Simulation summary

* MoO$_9$Re$_2$ (space group Cmmm): PET-OMAD-S (machine-learned potential) lowest q = 0 optical phonon frequency ν$_{opt}$ (minus sign if imaginary) 40.13 1/cm
* GaInSb2 (space group P3m1): DFT (LDA) bulk modulus B 50 GPa
* 3C-SiC (space group F-43m), at 12 GPa: DFT-PBE calculated E$_g$^dir 4.599 eV; vs observed: SiC (3C, F-43m) at ambient pressure: smallest direct gap = 6.0 eV (298 K)
* MoSSe, isolated sheet, -2% biaxial strain in its plane: Stillinger-Weber (force field) lowest q = 0 optical phonon frequency ν$_{opt}$ (minus sign if imaginary) 134.8 1/cm
* Al$_3$CuIr (space group P3m1): PET-OMat-S (machine-learned potential) volume per atom 16 Å^3/atom
* SiSn (space group Pmma), +1.5% biaxial strain in the (001) plane: DFT-PBE volume per atom 28 Å^3/atom
* Ba2AlNbO6 (space group P4/mmm), on the lattice of Ba2FeNbO6: DFT-PBEsol Hill shear modulus 99.31 GPa, Hill Young's modulus E$_H$ 242.6 GPa, elastic stiffness c11 309.7 GPa, elastic stiffness c12 100.0 GPa, elastic stiffness c13 91.99 GPa
* Ge$_2$S$_5$SbSc, isolated sheet, +1% biaxial strain in its plane: DFT-PBE (remark: doubtful) VBM depth below vacuum 6.5 eV
* TeZn (space group Cmcm): DFT-PBEsol calculated density 7.002 g/cm^3, average distance from each atom to its closest neighbor 2.837 Å, lattice constant a 3.994 Å, unit-cell parameter b 6.949 Å, c lattice constant 6.596 Å, average distance from the Zn site to its 8 nearest neighbors 2.954 Å; vs observed: TeZn (zincblende, F-43m): density = 5.636 g/cm³
* GeO$_8$Si$_3$ (space group Pmmm), +2.4% biaxial strain in the (001) plane: GLLB-SC hole effective mass m$_h$* harmonically averaged over directions 1.488 m_e
* Hf2ZrNbO8 (space group P-42m): DFT-PBE (remark: doubtful) near-Fermi-level density of states (DOS, window half-width ≈ 0.4 eV) 0.337 states/eV per atom
* Ga$_3$Hf$_5$ (space group P6$_3$/mcm), +1.2% biaxial strain in the (0001) plane: DFT-PBEsol near-Fermi-level density of states (DOS, window half-width ≈ 0.4 eV) 0.737 states/eV per atom, E(ε) − E(0) 4.735 meV atom⁻¹, average of the two in-plane principal stresses (tension taken as positive) 3.346 GPa